We ran r2SCAN meta-GGA on the T-lanthanum copper oxide(0 0 1) surface (I4/mmm, no. 139) (O termination above La) and found that its outer atoms move out from slab middle (O) is -0.10 Å.
When the Sr2Bi3(0 1 0) surface (Pnna, no. 52) (a half layer of SrBi termination above Bi) is calculated with r2SCAN+rVV10, the outer atoms move out from slab middle (Sr) is -0.28 Å and the outer atoms move out from slab middle (Bi) is -0.08 Å.